Simulation summary

When a Si vacancy (charge -2; 2.1 Å into the Si0.5Ge0.5 from the interface; nearest its centre are Si at 1.1 Å, Si at 2.1 Å and Ge at 2.1 Å) in a stack of coherent Si$_{0.5}$Ge$_{0.5}$/Si(001) heterostructure with Si$_{0.5}$Ge$_{0.5}$ strained to the substrate is calculated with PBEsol on HSE06 geometries (remark: atoms' shifts narrowly missed their lab check; one small model of the interface), the initial-state Si 2p BE with the defect minus that without it, for one atom 1.1 Å from the defect center is 0.41 eV, the initial-state Si 2p BE with the defect minus that without it, for one atom 2.1 Å from the defect center is -0.41 eV, the initial-state Ge 2p BE with the defect minus that without it, for one atom 2.1 Å from the defect center is -0.57 eV, the initial-state Ge 2p BE with the defect minus that without it, for one atom 2.2 Å from the defect center is -0.64 eV, the initial-state Si 2p BE with the defect minus that without it, for one atom 3.5 Å from the defect center is -0.37 eV and the initial-state Ge 2p BE with the defect minus that without it, for one atom 3.5 Å from the defect center is -0.59 eV. When a wurtzite-type Zn$_{0.67}$Mg$_{0.33}$O(0001) capacitor with Si-terminated CoSi$_{2}$(111) electrodes at zero bias (8 cation planes thick, ordered alloy with zigzag chains of the rarer cation, fluorite-type CoSi2 strained to fit the film, single domain, planes counted from the interface that the polarization points away from) is calculated with r2SCAN+rVV10 (remark: not checked against measurements; an electrode reconstructed; an interface reacted), the average cation charge from Bader analysis in cation layer 7 is 1.40 e and the average cation charge from Bader analysis in cation layer 8 is 1.25 e. We ran rev-vdW-DF2//r2SCAN+rVV10 on the removal of one surface atom as SiF4(g) on rearranged form of α-cristobalite SiO2(101) with NH2, after adsorbing 3.7 HF per nm² (1.63 nm² cell) (remark: not checked against measurements; an upper bound; the surface is metastable, as it has a lower form) and found that its removal energy at the easiest site found, with any ligands taken from the surface is 9.11 eV. We ran RPBE on r2SCAN geometries on Os on N's site in TaN (space group P-6m2) (remark: not checked against measurements; may not be converged with the cell's size) and found that its solution energy of Os relative to bulk Os and N$_{2}$ is 10.87 eV. We ran transition-state theory on r2SCAN+rVV10 with RPBE's prefactor on a single Al adatom on 3% biaxially tensile-strained Co(0001) (remark: not checked against measurements) and found that its single-path hopping rate in the most favorable direction at 25 °C is 5.5e+09 s⁻¹, its single-path hopping rate in the most favorable direction at 100 °C is 1.8e+10 s⁻¹ and its single-path hopping rate in the most favorable direction at 250 °C is 7.1e+10 s⁻¹. When the band of the bend of CH bonded to two C and Hf (mixed with the C-C stretch of CH bonded to two C; C-C stretch of CH3 bonded to C; the 3rd highest in wavenumber of 8 such; one mode per cell) at the reacting site after the step O-H* + Hf(MeCp)2Me(OMe) → O-Hf(MeCp)2(OMe)* + CH4 on hydroxylated α-Al$_{2}$O$_{3}$(0001) (15.3 bridging OH/nm²) (cell area 1.4 nm²) is calculated with r2SCAN+rVV10 (remark: not checked against measurements; the product may have lower forms), the surface-normal component of the infrared intensity per cell is 1.1 km/mol. When Y diffusing by the vacancy mechanism in molybdenum monophosphide (space group P$\bar{6}$m2) (occupying the Mo lattice site, associated with a missing Mo atom) is calculated with optB86b-vdW on r2SCAN geometries (remark: not checked against measurements; a structure wasn't relaxed in its final electronic state), the impurity–vacancy binding energy (positive if attractive) is 0.21 eV. When Ge on Y's site next to Zr on Y's site in cubic Y2O3 (space group Ia-3) (in its lowest form at each charge) is calculated with DFT-r2SCAN (remark: the supercell may bias an open shell's anisotropy; not checked against measurements), the lowest (most negative or least positive) strain derivative of the formation energy among defect orientations, (001) biaxial tension, charge state -1, Fermi level at the valence band maximum is -71 meV/%, the maximum dE_f/dε over defect orientations for biaxial tensile strain in the (001) plane, q = -1, E$_{F}$ at the VBM is 47 meV/%, the strain sensitivity of the defect formation energy under [110] uniaxial tensile stress, signed minimum over orientations (q = -1, Fermi level at VBM) is -54 meV/% and the upper limit over orientations of the formation energy vs. tensile strain slope, uniaxial stress along [110], charge -1, Fermi energy at the valence band edge is 63 meV/%.